## W2Se3Te [Pmm2], Bi substituting for Te, 1 in 4
r2SCAN+rVV10 results
ΔE$_{sub}$: 1.6 eV

## CsSbF4 [C2], O substituting for F (1-fold site), 1 in 16
WC results
remark: doubtful: it includes the strain energy of another functional's geometry
ΔE$_{sub}$: 2.7 eV

## inverse spinel nickel cobaltite [#74], Zn$_{\mathrm{Co}}$ center (6-fold site), 1 in 8
HSE06 results
remark: doubtful: the run may have ended in a false, metastable or unconverged electronic or spin state
ΔE$_{sub}$: 1.6 eV

## TaSn$_{4}$Se$_{10}$ [#164], As$_{\mathrm{Se}}$ center (site 2 of 5), 1 in 30
r2SCAN+D3(BJ) results
ΔE$_{sub}$: 1.7 eV

## ordered Sr$_{0.25}$Ca$_{0.75}$Cu [#156], Mg$_{\mathrm{Ca}}$ center (site 3 of 3), 1 in 12
r2SCAN+D3(BJ)-ATM results
ΔE$_{sub}$: 0.6 eV

## In$_{3}$GaAl$_{3}$P$_{7}$ [#160], Hg$_{\mathrm{In}}$ center (site 1 of 3), 1 in 9
HSE06 results
ΔE$_{sub}$: 1.7 eV

## Cd$_{2}$AlBiO$_{6}$ [#146], Zn$_{\mathrm{Cd}}$ center (site 2 of 2), 1 in 8
r2SCAN results
ΔE$_{sub}$: -0.1 eV

## MnFe$_{2}$Si [#225], As$_{\mathrm{Fe}}$ center, 1 in 16
optPBE-vdW results
remark: doubtful: it includes the strain energy of another functional's geometry
ΔE$_{sub}$: 2.8 eV

## ScAl$_{2}$B$_{3}$N$_{6}$ [#8], Sn$_{\mathrm{Al}}$ center (site 2 of 2), 1 in 6
GAM results
remark: doubtful: it includes the strain energy of another functional's geometry
ΔE$_{sub}$: 5.0 eV

## ordered Ga$_{0.875}$Al$_{0.125}$As [#42], In$_{\mathrm{Ga}}$ center (site 2 of 3), 1 in 14
BEEF-vdW results
remark: doubtful: it includes the strain energy of another functional's geometry
ΔE$_{sub}$: 0.4 eV

## Fe$_{4}$AlSi$_{3}$ [#123], Zn$_{\mathrm{Al}}$ center, 1 in 4
MS-B86bl results
remark: doubtful: it includes the strain energy of another functional's geometry
ΔE$_{sub}$: 1.6 eV

## MoAl$_{5}$ [#182], Be$_{\mathrm{Al}}$ center (site 1 of 3), 1 in 40
r2SCAN results
ΔE$_{sub}$: 0.9 eV

## Mg$_{2}$Mo$_{3}$O$_{8}$ [#186], Si$_{\mathrm{O}}$ center (next to 2 Mg and 2 Mo), 1 in 16
WC results
remark: doubtful: it includes the strain energy of another functional's geometry
ΔE$_{sub}$: 4.4 eV

## Sc$_{3}$Ge$_{2}$ [#148], Ti$_{\mathrm{Sc}}$ center (13-fold site), 1 in 18
r2SCAN results
ΔE$_{sub}$: 0.6 eV

## delafossite LaCuO$_{2}$, Nb$_{\mathrm{La}}$ center, 1 in 8
r2SCAN results
ΔE$_{sub}$: 4.8 eV

## In4Ga3P6As [Imm2], Sb substituting for P (site 6 of 6), 1 in 12
AM05 results
remark: doubtful: it includes the strain energy of another functional's geometry
ΔE$_{sub}$: 0.7 eV